First-principles data

Task: estimate the ωB97M-V//ωB97X-D3(BJ) result for gaseous IrO2Cl2⁺ (singlet, cation of: dichlorodioxoiridium).
Answer: S–T gap E_triplet − E_singlet (without ZPVE) 0.42 eV

Task: estimate the ωB97M-V//ωB97X-D3(BJ) result for gaseous Mo(allyl)(CO)2⁺ (singlet, cation of: (allyl)dicarbonylmolybdenum).
Answer: S–T gap E_triplet − E_singlet (without ZPVE) 0.24 eV

Task: estimate the PBE0-D3(BJ)//ωB97X-D3(BJ) result for gaseous La(NH2)2⁻ (singlet, anion of: diamidolanthanum).
Answer: S–T gap E_triplet − E_singlet (without ZPVE) 0.36 eV

Q: What does ωB97M-V//ωB97X-D3(BJ) give for gaseous Ru(allyl)⁻ (singlet, anion of: (allyl)ruthenium) (remark: a ground state's spin is unsure; spin-contaminated; lacks the spin-orbit correction)?
A: The S–T gap E_triplet − E_singlet (without ZPVE) is 0.07 eV and the quintet-state electronic energy relative to the singlet state is 0.40 eV.

Task: estimate the PBE0-D3(BJ)//ωB97X-D3(BJ) result for gaseous Rh(EtCp)(CO) (name: carbonyl(ethylcyclopentadienyl)rhodium) (remark: a ground state's spin is unsure).
Answer: S–T gap E_triplet − E_singlet (without ZPVE) 0.06 eV

Task: estimate the r2SCAN-D4//ωB97X-D3(BJ) result for gaseous RhCl2(OH) (name: dichloro(hydroxo)rhodium) (remark: a ground state's spin is unsure).
Answer: S–T gap E_triplet − E_singlet (without ZPVE) -0.03 eV

Q: What does PBE0-D3(BJ)//ωB97X-D3(BJ) give for gaseous BH(NMe3) (name: hydrido(trimethylamine)boron) (remark: a ground state's spin is unsure)?
A: The S–T gap E_triplet − E_singlet (without ZPVE) is 0.00 eV.

Q: What does ωB97M-V//ωB97X-D3(BJ) give for gaseous Hf(OEt)⁺ (singlet, cation of: ethoxohafnium)?
A: The S–T gap E_triplet − E_singlet (without ZPVE) is 0.65 eV.

Task: estimate the ωB97M-V//ωB97X-D3(BJ) result for gaseous Rh(C2H4)2⁺ (singlet, cation of: bis(ethylene)rhodium) (remark: a ground state's spin is unsure).
Answer: S–T gap E_triplet − E_singlet (without ZPVE) -0.07 eV

Task: estimate the ωB97M-V//ωB97X-D3(BJ) result for gaseous CoMe(CO)3 (name: tricarbonyl(methyl)cobalt) (remark: a ground state's spin is unsure).
Answer: S–T gap E_triplet − E_singlet (without ZPVE) 0.02 eV

Q: What does ωB97M-V//ωB97X-D3(BJ) give for gaseous Sb(SiH3)2⁺ (singlet, cation of: bis(silyl)antimony)?
A: The S–T gap E_triplet − E_singlet (without ZPVE) is 0.22 eV.

Q: What does PBE0-D3(BJ)//ωB97X-D3(BJ) give for gaseous IrMeCl3⁻ (singlet, anion of: trichloro(methyl)iridium) (remark: a ground state's spin is unsure)?
A: The S–T gap E_triplet − E_singlet (without ZPVE) is -0.01 eV.